DFT results

PBEsol on HSE06 geometries gives Ge_{Zr}–Mg_{Zr} in m-ZrO2 (charge -1, spin 1/2, about C1 symmetry, nucleus: Zr with 7 O at 2.05 to 2.31 Å, 3.64 Å from the atom with the most spin) (remark: this charge is never the stable one) a quadrupole interaction constant eQV_zz/h for zirconium-91 of -30.3 MHz and a N↑ − N↓ in the atom's Voronoi cell of 0.002 electrons.

DD-PBE0 on HSE06 geometries gives Al_{Zr}–W_{Hf} in HfZrO4 (Pc, #7) (polar orthorhombic phase, Hf and Zr in alternate (001) planes, charge 0, spin 1/2, about C1 symmetry, nucleus: Zr with 7 O at 2.03 to 2.31 Å, 3.45 Å from the atom with the most spin) (remark: not checked against measurements) a quadrupole interaction constant eQV_zz/h for zirconium-91 of 20.0 MHz.